Within CCSD(T)//ωB97X-D3(BJ), the gas-phase electron-impact dissociative ionization e + BiF$_4$ → BiF$_3$⁺ + F + 2e (remark: not checked against measurements) is found to have a thermodynamic energy threshold E$_{thr}$ at 0 K of 13.33 eV.
Within transition-state theory on rev-vdW-DF2//r2SCAN+rVV10, the reaction C2H3O2* → C2H3O* + O* at a full inhibitor layer of acetic acid (bound by AcOH → C2H3O2* + ½ H2; 6.8 per nm²) on bare Co(0001) (1.47 nm² cell) (remark: r2SCAN+rVV10 missed its lab check on layers' densities and losses; faster ways of decomposing weren't searched; other bonds change too; the product can fall back, so it assumes a further step that takes 1 s; the products may lie far above their lowest places) is found to have a log10 of the site-normalized net reaction rate in s⁻¹ at 150 °C, with competing channels neglected of -11.7, a log10 of the site-normalized net reaction rate in s⁻¹ at 250 °C, with competing channels neglected of -9.5, a log10 of the site-normalized net reaction rate in s⁻¹ at 350 °C, with competing channels neglected of -7.9 and a log10 of the site-normalized net reaction rate in s⁻¹ at 450 °C, with competing channels neglected of -6.8.
Within r²SCAN, a H interstitial defect paired with a vacant Be site (H$_{\mathrm{i}}$–Va$_{\mathrm{Be}}$) in bromellite (beryllium monoxide) (lowest-energy configuration for each charge state) (remark: not checked against measurements) is found to have a (0/−) CTL above the VBM of 0.98 eV, a dε(0/-1)/dP, referenced to the VBM of 3 meV/GPa and a linear pressure coefficient of E$_{CBM}$ − ε(0/-1) of 46 meV/GPa.
a pair of neutral Na and Mg atoms in vacuum (head-on impact, CM-frame energies, lowest electronic state obtained) was studied in scalar-relativistic MP2 (remark: not checked against measurements), where its r$_{min}$(E = 1 eV) equals 2.325 angstrom, its r$_{min}$(E = 3 eV) equals 1.882 angstrom, its r$_{min}$(E = 10 eV) equals 1.358 angstrom, its r$_{min}$(E = 30 eV) equals 1.044 angstrom, its r$_{min}$(E = 100 eV) equals 0.789 angstrom and its r$_{min}$(E = 300 eV) equals 0.542 angstrom.
The reaction Si-N + H2 → Si-H + H-N of one molecule with one Si-N bond in Si$_3$N$_4$ glass (at the product geometry, for one 1.74 Å bond chosen as representative, which had 4 N around the attacked Si and 3 Si around the leaving N, at 109° and 130° to the bond) was studied in r2SCAN+rVV10 (remark: a learned potential made the glass; the attacked bond doesn't fully break), where its Bader charge on Si at the site of attack equals 3.03 e, its Bader charge of the leaving nitrogen equals -1.99 e, its QTAIM charge of the molecule's attacking H atom equals -0.70 e and its net Bader charge on the transferring H equals 0.42 e.
the reaction RuO4(g) + 4 CH3CH2OH(g) → Ru(s) + 4 CH3CHO(g) + 4 H2O(g) was studied in optB88-vdW//rev-vdW-DF2 (remark: this method missed its lab check, putting depositions too far uphill), where its electronic reaction energy ΔE$_r$ equals -2.73 eV, its Δ$_r$G at 200 °C, p$_i$ = 1 bar for every gas equals -5.41 eV, its Δ$_r$G at 300 °C, p$_i$ = 1 bar for every gas equals -5.89 eV and its Δ$_r$G at 400 °C, p$_i$ = 1 bar for every gas equals -6.38 eV.
Within transition-state theory on r2SCAN+rVV10, the reaction Si-N + H2 → Si-H + H-N of one molecule with one Si-N bond in a-SiN:H ([H] = 20 at.%, cell composition Si$_{44}$N$_{62}$H$_{26}$) (for one representative 1.8 Å Si–N bond, attacked Si coordinated by 4 N, leaving N by 3 Si, at 113° and 140° to the breaking bond) (remark: not checked against measurements; the glass is a bond-switching model; may be several orders of magnitude too high; no tunnelling or back reaction) is found to have a log10 of the reaction rate constant k in s⁻¹ at 25 °C, starting from the molecular precursor state beside the bond of -28.9 and a log10 of the number of reactions per bond per second at 25 °C when equilibrated with the gas at 1 bar of -36.6.
the reaction Mo((CH3)3CN)2(N(CH3)2)2* + H* → Mo((CH3)3CN)2(N(CH3)2)* + HN(CH3)2* on Mo(321) was studied in r2SCAN+rVV10//rev-vdW-DF2 (remark: the same calculation in rev-vdW-DF2 missed its lab check; only an estimate, as no saddle converged), where its barrier height from the separately adsorbed reactants equals 1.41 eV.
Within r2SCAN with semicore states, an O atom (bonded to 1 In, 1 Ga and 1 Zn at 1.82 to 2.04 Å) in a-InGaZnO$_4$ model prepared by cooling at 270 K/ps (non-defective cell, melt-quench realization 6) (remark: such values missed their lab check; a learned potential made the glass) is found to have a ¹⁷O C_Q of 5.24 MHz.
Within r2SCAN+rVV10, the reaction Si-O + H2S → Si-SH + H-O of one molecule with one Si-O bond in SiO$_2$ glass (state: pre-reaction complex, site: one bond selected for low TS energy, length: 1.64 Å, attacked Si neighbours: 4 O, leaving O neighbours: 2 Si, bond angle at leaving O: 128°) (remark: a learned potential made the glass) is found to have a Si–O distance for the scissile bond (attacked to departing atom) of 1.64 angstrom, a separation between the Si under attack and the incoming molecule's S of 3.57 angstrom, a S–H distance (S from the molecule, H the transferred atom) of 1.34 angstrom and a distance between the leaving O and the transferred H of 2.75 angstrom.
gaseous CuCl(NH2)⁺ (singlet, rearranged, cation of: amidochlorocopper) was studied in ωB97X-D3(BJ), where its zero point energy (ZPE) equals 0.805 eV, its harmonic wavenumber of the lowest-frequency vibration equals 120 cm-1 and its highest normal-mode frequency (harmonic) equals 3548 cm-1.
Within PBEsol + defect scattering theory, the Nb self-interstitial (Nb$_{\mathrm{i}}$) in NbSi$_2$ (niobium disilicide) (space group P6$_2$22) (remark: not checked against measurements; less reliable, as a host atom has left its site) is found to have an average residual resistivity per at.% over crystal directions, dilute limit of 76.9 μΩ cm per at.%.
Within transition-state theory on ωB97M-V//r2SCAN+rVV10 with a CCSD(T) cluster correction, the etch step (*Ge)2(*SiH)GeH + HCl(g) → (*Ge)2(*SiH)GeCl + H2(g) (HCl replacing H) on Si0.5Ge0.5(100)-(2×1), with one H on each dimer atom (1.22 nm² cell) (remark: r2SCAN+rVV10 missed its lab check on barriers; one random arrangement of the alloy) is found to have a log10 of the rate per vacant site in s⁻¹ for barrier crossing from the gas phase, 1 Torr and 25 °C of -17.3, a log10 of the rate per vacant site in s⁻¹ for barrier crossing from the gas phase, 1 Torr and 250 °C of -8.3, a log10 of the rate per vacant site in s⁻¹ for barrier crossing from the gas phase, 1 Torr and 600 °C of -3.4, a log10 k (k in s⁻¹) at 25 °C, starting from the adsorbed state of -11.3 and a log10 k (k in s⁻¹) at 250 °C, starting from the adsorbed state of -1.1.
Within PBE0-D3(BJ)//ωB97X-D3(BJ), gaseous SnClBr (name: bromochlorotin) (remark: not checked against measurements) is found to have a vertical IP of 9.78 eV, an IE_ad of 9.60 eV, a VEA of 1.44 eV, an AEA of 1.67 eV and an anion VDE of 1.79 eV.
O segregated to the coincidence interface between Mo(110) and Si-terminated 3C-SiC(111) (lowest-energy site, one solute atom per 0.84 nm², 6:5 surface unit cell match, twist angle 19.5°, SiC strain 2.3% and 0.2%) was studied in r²SCAN (remark: an idealized interface, with no sites tried inside the SiC), where its minimum O-Si distance from the solute equals 1.65 angstrom, its minimum O-Mo distance from the solute equals 2.12 angstrom, its Q$_{Bader}$(O solute) equals -1.50 e and its Voronoi atomic volume of segregated O equals 12.3 Å3.
Within r2SCAN-D4//ωB97X-D3(BJ), the gas-phase ion-pair formation e⁻ + GeH3Ph → GeH2Ph⁺ + H⁻ + e⁻ (remark: not checked against measurements) is found to have a thermodynamic energy threshold E$_{thr}$ at 0 K of 9.56 eV.